Computed values

Task: estimate the DFT-r2SCAN result for cubic VRuOsGa [F-43m].
Answer: density ρ 12.70 g cm⁻³, energy above the lowest-energy combination of other phases -5 meV/atom, energy of cohesion 5.92 eV per atom and DOS at the Fermi level 0.15 per eV per atom

Q: What does r2SCAN+rVV10 give for cubic Cs2AgI [Fm-3m]?
A: The density ρ is 4.66 g cm⁻³, the energy above the lowest-energy combination of other phases is 95 meV/atom and the energy of cohesion is 2.35 eV per atom.

Q: What does DFT-r2SCAN give for orthorhombic BaCaPt [Pnma]?
A: The density ρ is 6.71 g cm⁻³, the energy above the lowest-energy combination of other phases is 38 meV/atom, the energy of cohesion is 4.00 eV per atom and the DOS at the Fermi level is 0.32 per eV per atom.

Task: estimate the DFT-r2SCAN result for Sr2AgPBr2 [P63/mmc].
Answer: density ρ 4.27 g cm⁻³, energy above the lowest-energy combination of other phases 31 meV/atom and energy of cohesion 3.71 eV per atom

Q: What does r2SCAN+rVV10 give for trigonal MgCd2P2 [P-3m1]?
A: The density ρ is 5.08 g cm⁻³, the energy above the lowest-energy combination of other phases is 42 meV/atom and the energy of cohesion is 2.62 eV per atom.

Task: estimate the DFT-r2SCAN result for Rb2LiGaF6 [P4/mmm].
Answer: density ρ 4.29 g cm⁻³, energy above the lowest-energy combination of other phases 49 meV/atom and energy of cohesion 4.17 eV per atom

Task: estimate the DFT-r2SCAN result for orthorhombic WNiPt [Imm2].
Answer: density ρ 17.63 g cm⁻³, energy above the lowest-energy combination of other phases 8 meV/atom, energy of cohesion 6.31 eV per atom and DOS at the Fermi level 0.54 per eV per atom

Q: What does DFT-r2SCAN give for L21 DyAg2In?
A: The density ρ is 9.82 g cm⁻³, the energy above the lowest-energy combination of other phases is -35 meV/atom and the DOS at the Fermi level is 0.33 per eV per atom.

Q: What does rev-vdW-DF2 give for trigonal Zr2Te3I [P3m1]?
A: The density ρ is 6.22 g cm⁻³, the energy above the lowest-energy combination of other phases is 46 meV/atom and the DOS at the Fermi level is 0.63 per eV per atom.

Q: What does DFT-PBE give for orthorhombic BeW2O7 [Pnn2]?
A: The density ρ is 6.04 g cm⁻³, the energy above the lowest-energy combination of other phases is 82 meV/atom and the energy of cohesion is 6.44 eV per atom.

Q: What does r2SCAN+D4 give for triclinic YAuCl6 [P1] (spin polarisation off)?
A: The density ρ is 3.96 g cm⁻³.

Task: estimate the DFT-r2SCAN result for Lu2TlC [P63/mmc].
Answer: density ρ 11.20 g cm⁻³, energy above the lowest-energy combination of other phases -15 meV/atom, energy of cohesion 5.15 eV per atom and DOS at the Fermi level 0.38 per eV per atom